Calculated properties

formula; symmetry; functional; result
RbICl2 (rubidium dichloroiodide); R-3m, #166; DFT (LDA); "directionally averaged hole effective mass (harmonic mean) 1.041 m_e; Hill-averaged shear modulus GH 7.99 GPa; polycrystalline Young's modulus (Hill) 21.03 GPa; elastic stiffness c11 31.50 GPa; elastic stiffness c12 15.48 GPa"
Ca2PH; P-3m1, #164; hybrid DFT (HSE06); calculated min. direct gap 1.709 eV